First-principles data

Zr2RuZn (space group P4/mmm) / r2SCAN / formation energy: -0.49 eV/atom
monoclinic TlIn4Cl2Br3 (space group C2/m) / PBEsol / formation energy: -0.75 eV/atom
trigonal Si2TiS3Se3 (space group P3m1) / HSE06+D3(BJ) (remark: doubtful: it includes the strain energy of another functional's geometry) / formation energy: -0.85 eV/atom
monoclinic Cu4Pt (space group C2/m) / PBEsol (remark: doubtful: it relaxed to a cell whose proportions differ from the given one's by over 8%) / formation energy: -0.09 eV/atom